According to HSE06 on r²SCAN+rVV10 geometries, ZrO2:Gd (Pca2₁, 12.5% cation-site substitution, 3.12% of O sites vacant for charge balance) ((001) thin film, +2% epitaxial strain, one Zr28Gd4O62 SQS supercell, lowest unconstrained path found for ferroelectric switching of 32 f.u.) (remark: not checked against measurements; a more distorted form of the stress-free polar phase is lower) has a polarization switching barrier of 16.2 meV per formula unit. According to HSE06 ΔSCF on r²SCAN+rVV10 geometries, a surface Hf atom (bonded to 3 O and 3 F, and to O of the adsorbate; 2.7 Å below the adsorbate-free surface's top heavy atom) beside intact adsorbed acetic acid on amorphous HfO2 with 6.7 F per nm² (coverage 0.84 per nm²) (remark: its lab check passed, but had no case like this; one small patch, and a learned potential made the glass; the surface is metastable, as it has a lower form; at best metastable, as a reacted form is lower; a bond of the surface opens; less sure for a transition metal in a compound) has a XPS chemical shift of Hf 4f7/2 from the substrate component of 0.72 eV. According to DD-RSH-CAM, a Cu atom occupying a Ti lattice site in rhombohedral BaTiO3 (remark: this charge state isn't settled) has a Cu–O nearest-neighbour bond length for charge +1 of 1.94 Å and an off-center displacement of Cu (charge state +1) of 0.30 Å. At the r²SCAN+rVV10 level, (001)-oriented polar orthorhombic Hf0.5Zr0.5O2 (space group Pca2_1) between short-circuited titanium-terminated TiN(111) electrodes (8 cation planes thick, ordered alloy, rock-salt TiN strained to fit the film, abrupt single-domain model, polarization counted from cubic fluorite, with Pt in place of the metal of the electrode's first plane at its top interface, polarized away from the top interface, at the interface that the polarization points away from) (remark: not checked against measurements; an electrode reconstructed; the film became distorted at an interface; the film reconstructed here) shows an interlayer spacing between the last cation layer of the film and the first electrode layer of 2.96 Å, a buckling of the first electrode layer of 0.74 Å, a net charge of the nearer electrode half by Bader partitioning, normalised to interface area of -0.66 e/nm², an average Bader charge of the film's outermost O atoms of -1.18 e and a signed distance from the film's outermost cation plane to its outermost oxygen atom (outward positive) of 1.13 Å. According to HSE, a Sb atom occupying a La lattice site in A-La2O3 (total spin moment of 0 μB in the +2 charge state and 1 μB in the +1 charge state, with a metastable structure in the +2 charge state) (remark: one charge is never the lowest (negative U); such values missed their lab check) has a relaxation energy in charge state +2, from the equilibrium geometry of charge state +1 of 1.30 eV, a Huang–Rhys S of the final charge state +2 after a vertical transition at the geometry of charge state +1 of 55, a 1D effective phonon energy ħΩ, charge +2, +2/+1 CCD of 20 meV, a relaxation energy in charge state +1, from the equilibrium geometry of charge state +2 of 1.81 eV, a Huang–Rhys S of the final charge state +1 after a vertical transition at the geometry of charge state +2 of 60 and a 1D effective phonon energy ħΩ, charge +1, +2/+1 CCD of 27 meV. At the r²SCAN level, an O atom (bonded to 1 In, 1 Ga and 2 Zn; 3.33 Å from the defect) at an O vacancy (charge 0; the missing O was bonded to 1 Ga and 3 Zn; nearest metals Ga at 1.4 Å, Zn at 1.7 Å, Zn at 1.8 Å, Zn at 2.5 Å and Zn at 3.5 Å) in amorphous In-Ga-Zn oxide (In:Ga:Zn = 1:3:6) (remark: not checked against measurements; a learned potential made the glass; with the core hole its sign may differ) shows an initial-state contribution to the O 1s binding energy shift from the average over O atoms in the defect-free film of -0.02 eV and an O 1s binding energy shift in the initial-state approximation, relative to the same atom without the defect of -0.11 eV. At the LAK on r²SCAN geometries level, an O atom (bonded to 1 In and 3 Zn; 2.77 Å from the defect) at interstitial H (charge -1; as a hydroxyl; nearest metals Zn at 2.3 Å, Zn at 2.4 Å, Zn at 2.4 Å, In at 2.7 Å and Zn at 2.8 Å) in amorphous In-Zn oxide (In:Zn = 1:3) (remark: such values missed their lab check; a learned potential made the glass; it may ionize in a larger cell; metals trap two of the electrons, and in HSE06 such forms are almost never as stable as charge +1; includes a lasting rearrangement of the glass) shows a ¹⁷O quadrupolar coupling constant C_Q of 2.89 MHz. According to DD-RSH-CAM, a Pd atom occupying a Sb lattice site in stibnite (Sb2S3) (at the 4c position, 5 × S at ⟨d⟩ = 2.70 Å) has a zero-phonon line for electron capture in charge state 0 of 1.26 eV, a reorganization energy for electron capture by the q = 0 defect of 0.68 eV, a mean phonon energy Eph for capture of an electron by the 0 charge state of 24 meV, a S (Huang–Rhys, lower bound) for e⁻ capture at q = 0 of 28.6, a classical NMP barrier (e⁻ capture, initial charge state 0) of 0.12 eV and a luminescence band maximum for radiative capture of an electron by the defect with charge 0 of 0.58 eV. At the r²SCAN+rVV10 with HSE06 band edges level, a Ge atom occupying a Cd lattice site in CdTe (atoms exchanged with reservoirs of the pure elements) (remark: not checked against measurements) shows a formation energy for EF in the middle of the band gap of 1.86 eV and a defect charge state q (EF at midgap) of 0.00 e. At the G0W0@ωB97X-D3(BJ)//ωB97X-D3(BJ) level, gaseous SiCl2BrI (name: bromodichloroiodosilane) (remark: not checked against measurements) shows a binding energy of occupied level 11 counted down from the HOMO, degenerate levels counted once of 21.9 eV, a binding energy of occupied level 12 counted down from the HOMO, degenerate levels counted once of 24.8 eV, a binding energy of occupied level 13 counted down from the HOMO, degenerate levels counted once of 25.7 eV and a binding energy of occupied level 14 counted down from the HOMO, degenerate levels counted once of 26.6 eV. At the GGA-PBEsol level, the band of the antisymmetric deformation of CH3 bonded to Si (4 modes per cell) at the reacting site before the step O-H* + SiMe3(NMe2) → O-SiMe3* + HNMe2 on α-cristobalite SiO2(101) with 2.4 OSiMe3 and 2.4 OH per nm² (1.6 nm² cell) (remark: not checked against measurements; one of several forms of this termination) shows a surface-normal component of the infrared intensity per cell of 3.8 km/mol. According to HSE06 (partly with r²SCAN force constants) + T-matrix and Boltzmann transport, interstitial P in Ge (charge -1, defect conc. 1E20 cm-3, w/o free-carrier scattering) (remark: the same calculation in r2SCAN missed its lab check on dopants that give free carriers; rough, as its electronic state depends on the k-points; rough, as an atom is too loosely held to be harmonic) has a lattice thermal conductivity κL at 300 K with the defect modeled as a massless force-constant perturbation of 39.9 W/(m K).